Computed values

Within rev-vdW-DF2, WBr5 adsorbed on Si-terminated tetragonal WSi2(112) precovered with 4.8 CH3 per nm² (1.24 nm² cell) (remark: the surface itself rearranges; the layer rearranges into a higher form than its reference, and a lower one may exist) is found to have a sum of net atomic Bader charges over the adsorbate of -1.19 e, a ΔΦ_ads of 0.88 eV and a highest harmonic wavenumber of the adsorbate of 220 cm-1.
Within r2SCAN+rVV10, O2 on clean Ru(10-10) (coverage 1.09 × 10¹⁴ cm⁻², molecular state) (remark: at best metastable, as a reacted form is lower in r2SCAN+rVV10) is found to have an adsorbate charge state from Bader charge analysis (net charge, electron gain negative) of -0.89 e, a change in work function on adsorption (ΔΦ) of 0.25 eV and an absolute net spin population of the adsorbate from Hirshfeld analysis of 0.00 μ_B.
Within rev-vdW-DF2, BHOC(CF3)(CHC(CF3)(O))* on Rh(100) (remark: some starts fell apart, so it may be short-lived) is found to have a sum of net atomic Bader charges over the adsorbate of -0.76 e, a ΔWF on adsorption, 1.82 nm² per adsorbate of 0.27 eV and a highest harmonic wavenumber of the adsorbate of 3033 cm-1.
Within rev-vdW-DF2, CCOH on Ir(100) is found to have a sum of net atomic Bader charges over the adsorbate of -0.35 e, a ΔWF on adsorption, 1.19 nm² per adsorbate of -0.19 eV and a highest harmonic wavenumber of the adsorbate of 3570 cm-1.